RbFeF₆ [R3̄, #148] was studied in vdW-DF-cx (remark: doubtful: it includes the strain energy of another functional's geometry), where its ΔH_f equals -2.38 eV per atom.
Ca₄PdCuZn₂ [P6̄m2, #187] was studied in rVV10, where its C33 equals 31.19 GPa, its C44 equals 11.83 GPa and its polycrystalline Poisson's ratio ν (Hill average) equals 0.327.
Within DD-RSH-CAM, Rb2SiSb2 [Ibam] is found to have a calculated minimum vertical band gap of 1.678 eV.
Na2MgGeS4 [I-42m] was studied in PET-MAD-S 1.6 (machine-learned potential), where its lowest ω_opt(Γ) (< 0 if imaginary) equals 70.47 1/cm.
ZnSiCl₆ [R3̄, #148] was studied in PET-MAD-S 1.6 (machine-learned potential), where its lowest ω_opt(Γ) (< 0 if imaginary) equals 49.95 1/cm.
PbS [Cmcm, #63] was studied in r²SCAN+rVV10, where its strong-absorption edge at α = 10 × 10⁴ cm⁻¹ equals 2.009 eV, its reflectivity R(λ = 589 nm) equals 41.99 %, its optical constant n at 589 nm equals 4.581, its optical constant n at 193 nm equals 1.237 and its optical extinction coefficient at a wavelength of 193 nm equals 1.981. Experiment gives PbS (Fm-3m) a refractive index of 4 (at 1000 nm).
MnRh₂Ge₄ [P4/mmm, #123] was studied in r²SCAN, where its ΔH_f equals -0.10 eV per atom.
Within LAK, Ba3SrGe2O8 [Amm2] is found to have a calculated minimum vertical band gap of 3.595 eV.
Within HSE, Cu₂FeAlO₄ [P3̄m1, #164] (remark: doubtful: the run may have ended in a false, metastable or unconverged electronic or spin state) is found to have a calculated bandgap energy of 2.82 eV.
Sc₃InGa₂N₆ [Amm2, #38] was studied in r²SCAN, where its cell parameter a equals 4.490 Å, its unit-cell edge length b equals 4.508 Å, its unit-cell parameter c equals 13.15 Å, its ρ_calc equals 5.903 g/cc and its mean nearest-neighbour (NN) spacing equals 2.131 Å.
CrV3P4 [Pm] (-1% biaxial strain in the (001) plane) was studied in r²SCAN, where its cell parameter a equals 5.382 Å, its unit-cell edge length b equals 3.123 Å, its unit-cell parameter c equals 6.100 Å, its ρ_calc equals 5.325 g/cc, its mean nearest-neighbour (NN) spacing equals 2.317 Å and its shortest P–neighbor distance in the first coordination shell equals 2.296 Å.
Within LDA, Fe₄Co [C2/m, #12] is found to have a magnetic moment per atom of 2.20 Bohr magnetons per atom.